First-principles data

formula, symmetry, case, theory, remark, formation energy [eV]
CsHPtF₆, C2, "neutral interstitial F (Fᵢ), 36-atom cell, from the pure elements", r2SCAN+rVV10, doubtful: it includes the strain energy of another functional's geometry, -1.06
Ti4RhCo, P4/mmm, "neutral Rh-on-Co antisite, 24-atom cell, from the pure elements", PET-OMat-S (machine-learned potential), -, -0.91
Fe-In compound Fe₃In, P6₃/mmc, "neutral In vacancy (V_In), 24-atom cell, In-rich", r²SCAN, -, 2.53
TlSe-type KInS₂, -, "neutral interstitial K (Kᵢ), 32-atom cell, from the pure elements", GGA-PBEsol, -, 2.06
Pt-Cu-Al compound Pt₂CuAl₆, Immm, "neutral Al on the Pt site (Al_Pt), 36-atom cell, from the pure elements", r2SCAN+D3(BJ), doubtful, 2.91
lithium silver iodide (LiAg₃I₄), I4̄2m, "neutral interstitial I (Iᵢ), 32-atom cell, from the pure elements", HSE, doubtful: it includes the strain energy of another functional's geometry, 1.75
MgIn2SnO6, R3, "neutral Mg-on-Sn antisite, 40-atom cell, from the pure elements", GGA-PBEsol, -, 2.35
NdAl₃B₄O₁₂, R32, "neutral B vacancy (V_B) (site 1 of 2), 40-atom cell, from the pure elements", GGA-PBEsol, -, 11.05
Ga3P2As, C222, "neutral Ga-on-P antisite (site 3 of 3), 24-atom cell, from the pure elements", LDA, doubtful: it includes the strain energy of another functional's geometry, 1.95
yttrium cobalt phosphide (YCo₂P₂), P3̄m1, "neutral P vacancy (V_P), 30-atom cell, from the pure elements", rMS-RPBEl, doubtful: it includes the strain energy of another functional's geometry, 4.20
ytterbium copper lead selenide (YbCuPbSe₃), Cmcm, "neutral Pb on the Yb site (Pb_Yb), 36-atom cell, from the pure elements", MACE-MPA-0 (machine-learned potential), -, 3.13
copper nickel telluride (CuNi₅Te₈), I4̄m2, "neutral Ni vacancy (V_Ni) (4-fold site), 28-atom cell, from the pure elements", r2SCAN+rVV10, -, 0.30
yttrium indium aluminum nitride (YInAl₂N₄), I4̄, "neutral N vacancy (V_N), 40-atom cell, from the pure elements", HSE, -, 3.49
zirconium germanide (Zr₂Ge), P31m, "neutral Zr vacancy (V_Zr) (11-fold site), 27-atom cell, Ge-rich", MS0, doubtful: it includes the strain energy of another functional's geometry, 2.42
Nb-Mo compound Nb₄Mo₅, P3̄m1, "neutral Mo vacancy (V_Mo) (next to 1 Mo and 7 Nb), 36-atom cell, Nb-rich", AM05, doubtful: it includes the strain energy of another functional's geometry, 3.37
Ti5VC3, Cmmm, "neutral Ti vacancy (site 3 of 4), 36-atom cell, from the pure elements", LDA, doubtful: it includes the strain energy of another functional's geometry, 5.28
Sr3Ag8In3, C2/m, "neutral In vacancy (next to 6 Ag and 2 In), 28-atom cell, from the pure elements", HSE, doubtful: it includes the strain energy of another functional's geometry, 0.92
cesium tantalum bromide (Cs₂TaBr₆), Fm3̄m, "neutral interstitial Ta (Taᵢ), 36-atom cell, from the pure elements", r²SCAN, -, 2.74
Ca2H3Br, P-3m1, "neutral Ca vacancy, 54-atom cell, from the pure elements", r²SCAN, "doubtful: the cell, or its vacuum, may be too small for this result", 3.59
Mg-Zr-Ti compound Mg₂Zr₂Ti, I4/mmm, "neutral interstitial Zr (Zrᵢ), 65-atom cell, from the pure elements", SOGGA, doubtful: it includes the strain energy of another functional's geometry, 2.71
palladium copper gallium oxide (PdCuGaO₄), Imma, "neutral Ga vacancy (V_Ga), 28-atom cell, from the pure elements", r²SCAN, -, 5.91
strontium iron chromium oxide (SrFeCr₂O₈), P3̄m1, "neutral interstitial H atom (Hᵢ), 36-atom cell, from the pure elements", r²SCAN, doubtful, -0.21
CdZn3S3Se, P3m1, "neutral Cd-on-Zn antisite (next to 1 S and 3 Se), 32-atom cell, from the pure elements", GGA-PBEsol, -, 0.55
thallium indium iodide (Tl₃In₂I₅), C2/m, "neutral I vacancy (V_I) (next to 1 In and 5 Tl), 30-atom cell, from the pure elements", GGA-PBEsol, doubtful, 2.62
beta-RbCO₂, -, "neutral O vacancy (V_O) (site 1 of 2), 32-atom cell, from the pure elements", GGA-PBEsol, -, 5.28
vanadium aluminum nitride (V₂AlN), P6₃/mmc, "neutral vanadium vacancy (Vac_V), 32-atom cell, from the pure elements", PET-MAD-S 1.6 (machine-learned potential), -, 2.05
HgRhF6, R-3, "neutral Hg interstitial, 32-atom cell, from the pure elements", r2SCAN+rVV10, -, -1.05
lead zirconium titanium oxide (Pb₃Zr₂TiO₉), P3m1, "neutral Ti on the Pb site (Ti_Pb) (site 2 of 3), 30-atom cell, from the pure elements", r2SCAN+rVV10, doubtful: it includes the strain energy of another functional's geometry, -0.33
tin germanide (Sn₅Ge₇), P2, "neutral Sn vacancy (V_Sn) (site 4 of 4), 24-atom cell, Sn-rich", TPSS, doubtful: it includes the strain energy of another functional's geometry, 2.12
hafnium zirconium titanium nitride (Hf₃Zr₄TiN₈), Cm, "neutral Hf on the Zr site (Hf_Zr) (site 1 of 4), 48-atom cell, from the pure elements", HSE, doubtful: it includes the strain energy of another functional's geometry, 0.15
Ba-Sr compound Ba₂Sr₇, P3̄m1, "neutral interstitial Ba (Baᵢ), 36-atom cell, Ba-rich", GGA-PBEsol, -, 1.46
MnVP₂O₈F₂, P1̄, "neutral F vacancy (Vac_F), 28-atom cell, from the pure elements", r²SCAN, -, 3.23